DFT results

With r2SCAN+rVV10, we obtain for an MFM capacitor at V = 0 (film: Pca21 ZrO2 (001), both electrodes: W (110)) (8 cation planes thick, bcc W strained to fit the film, abrupt single-domain model, polarization counted from cubic fluorite, with 1/2 O removed and 1/2 N added for each outermost cation at its top interface, polarized away from the top interface, at the interface that the polarization points away from) (remark: not checked against measurements) an areal density of Zr(film)–W(electrode) contacts of 30.0 per nm², a closest Zr(film)···W(electrode) contact of 2.92 Å and a mean contact distance between the film's zirconium and the electrode's tungsten atoms of 3.53 Å.